{"compound": "polar orthorhombic hafnium(IV) oxide", "space_group": "Pca21, no. 29", "system": "silicon substituting for hafnium complexed with silicon substituting for hafnium, charge -1, spin 1/2, about C1 symmetry, nucleus: Hf with 7 O at 2.05 to 2.68 Å, 3.24 Å from the atom with the most spin", "method": "DFT-HSE06", "remark": "this charge is never the stable one; the electron may be partly the host's own; the isotropic part lacks core polarization", "isotropic component of the ¹⁷⁷Hf hyperfine tensor [MHz]": 12.3, "axial part (A∥ − A_iso)/2 of the ¹⁷⁷Hf hyperfine tensor [MHz]": 0.81}
{"compound": "zircon-type hafnium(IV) silicate", "system": "copper substituting for hafnium, charge +1, spin 2, about C1 symmetry, nucleus: Hf with 8 O at 2.07 to 2.28 Å, 3.88 Å from the atom with the most spin", "method": "PBEsol on HSE06 geometries", "remark": "hardly checked against measurements for such a metal; a lower, rearranged state exists; the isotropic part lacks core polarization", "isotropic component of the ¹⁷⁷Hf hyperfine tensor [MHz]": -3.65, "axial part (A∥ − A_iso)/2 of the ¹⁷⁷Hf hyperfine tensor [MHz]": -0.18}
{"compound": "hafnium zirconate", "space_group": "Pc, no. 7", "system": "lanthanum substituting for hafnium complexed with titanium substituting for hafnium, polar orthorhombic phase, Hf and Zr in alternate (001) planes, charge 0, spin 1/2, about C1 symmetry, nucleus: Hf with 7 O at 2.09 to 2.19 Å, 2.13 Å from the atom with the most spin", "method": "PBEsol on HSE06 geometries", "remark": "hardly checked against measurements for such a metal; a lower, rearranged state exists; the isotropic part lacks core polarization", "isotropic component of the ¹⁷⁷Hf hyperfine tensor [MHz]": -14.4, "axial part (A∥ − A_iso)/2 of the ¹⁷⁷Hf hyperfine tensor [MHz]": -0.35}